First-principles data

Formula  Symmetry  Case  Method  Remark  Result
Cs2CuInBr6  I4/mmm, tetragonal  -  DFT (PBE)  -  direction-averaged hole mass m_h (harmonic mean) 1.037 m0
Ge2SiN4  Cc, monoclinic  -2% strain applied along the [010] axis  DFT (PBEsol)  -  low-frequency dielectric constant 11.2
IrPt3Si4  Pm, monoclinic  -  DFT (PBE)  -  V/N 15.1 Å³/atom
MgAgZnSn  F-43m, cubic  -  PET-OMAD-S (machine-learned potential)  without LO-TO splitting  highest optical phonon frequency at Γ 181 1/cm